tetragonal La2Pd3GeSi4 (P-4m2) was studied in DFT (r2SCAN), where its ΔEf equals -0.8 eV atom⁻¹.